Calculated properties

Q: What does MACE-MPA-0 (machine-learned potential) give for tetragonal ordered In₀.₆Ga₀.₄As (I4̄m2)?
A: The formation energy is -0.27 eV per atom.

Task: estimate the WC result for tetragonal ordered Nb₀.₇₅Ta₀.₂₅Mo (P4/mmm) (remark: doubtful: it includes the strain energy of another functional's geometry).
Answer: formation energy -0.14 eV per atom

Q: What does BEEF-vdW give for tetragonal Ag₂CuSbTe₄ (I4̄2m)?
A: The formation energy is -0.03 eV per atom.

Task: estimate the r²SCAN result for orthorhombic Ti₂Pt₃ (Cmcm).
Answer: formation energy -1.01 eV per atom

Q: What does WC give for trigonal In₆NP₄As (P3m1) (remark: doubtful: it includes the strain energy of another functional's geometry)?
A: The formation energy is -0.08 eV per atom.

Task: estimate the r²SCAN result for SrY2S4 (P2/m).
Answer: formation energy -2.43 eV per atom

Task: estimate the WC result for trigonal PbBi₂O₆ (P3̄1m).
Answer: formation energy -0.86 eV per atom

Task: estimate the GGA-PBEsol result for orthorhombic Zr₅In (Cmmm).
Answer: formation energy -0.18 eV per atom